Calculated properties

crystal; symmetry; case; functional; remark; result; observed
W4Cr5; I4/mmm; -; HSE06; -; electronic density of states near the Fermi level (within about 0.2 eV) 0.371 states/eV per atom; -
HfPtCuIn; F-43m; -; HSEsol+SOC; -; "electronic density of states near the Fermi level (within about 0.2 eV) 0.231 states/eV per atom; mean Fermi velocity ⟨vF⟩ 4.800 10⁵ m/s"; -
Ca3Pd2Ag; P4/mmm; (110) surface, 7.5 Å film; BEEF-vdW; doubtful; electronic density of states near the Fermi level (within about 0.2 eV) 0.366 states/eV per atom; -
Cr5Al; No. 65; (010) facet, 12.1 Å thin film; N12; doubtful; "electronic density of states near the Fermi level (within about 0.2 eV) 0.925 states/eV per atom; spin polarization around the Fermi energy -4.31 %; maximum site-projected spin moment 1.886 μB"; -
HfTiSi; -; thin (101)-oriented layer, approximately 10 Å thick, indexed in the ordered unit cell, with V on the outermost Ti sites; PBEsol; -; "electronic density of states near the Fermi level (within about 0.2 eV) 0.964 states/eV per atom; spin polarization around the Fermi energy -7.50 %; maximum site-projected spin moment 1.422 μB"; -
Y5AsSb4; I4/mmm; (100) surface, 8.6 Å film; r²SCAN+SOC; -; electronic density of states near the Fermi level (within about 0.2 eV) 0.164 states/eV per atom; -
Zr4GeC2S; No. 187; (11-20) facet, 5.0 Å thin film; PBEsol; -; electronic density of states near the Fermi level (within about 0.2 eV) 0.555 states/eV per atom; -
ZrPdAg; No. 107; (110) facet, 12.3 Å thin film; PBEsol; -; electronic density of states near the Fermi level (within about 0.2 eV) 0.617 states/eV per atom; -
La2Pd2Au3; No. 12; (001) facet, 20.1 Å thin film; r2SCAN; -; electronic density of states near the Fermi level (within about 0.2 eV) 0.421 states/eV per atom; -
YInBi2; No. 123; (110) facet, 8.8 Å thin film; PBEsol; doubtful; electronic density of states near the Fermi level (within about 0.2 eV) 0.485 states/eV per atom; -
hexagonal FeGe; P6/mmm; -; PBEsol+SOC; -; "electronic density of states near the Fermi level (within about 0.2 eV) 0.806 states/eV per atom; maximum site-projected spin moment 1.345 μB; largest absolute orbital contribution to an atom's magnetic moment 0.044 μB"; ordered moment 1.67 μB (hexagonal, for Fe, 4.2 K)
LaAuIn; -; thin (001)-oriented layer, approximately 12 Å thick, indexed in the ordered unit cell, with Sr on the outermost La sites; HSE06; -; electronic density of states near the Fermi level (within about 0.2 eV) 0.576 states/eV per atom; -